Computed values

amorphous SiO2 with 4.1 OH per nm², reaction O-[C8H11O2Si]* + HfCl4 → O-HfCl3* + [C8H11O2Si]Cl at a full inhibitor layer of trimethoxy(phenyl)silane (bound by SiPh(OMe)3 + H* → SiC8H11O2* + CH4O; 2.1 per nm²), 1.45 nm² cell | r²SCAN+rVV10 (remark: not checked against measurements; one patch of a glass that a learned potential made; the slab has a lower form) | transition-state energy relative to the separated reactants: 1.07 eV | energy barrier with respect to the adsorbed state: 2.53 eV | ΔE_rxn (separated reactants → adsorbed products): 0.18 eV | reaction energy between isolated reactants and isolated products: 0.80 eV